Calculated properties

monoclinic WTiSiGe₃ in Cm, no. 8 by PET-OMAD-S (machine-learned potential) => volume per atom 14.8 Å³/atom
BaZnGa in P63/mmc by PET-OMat-S (machine-learned potential) => volume per atom 29.6 Å³/atom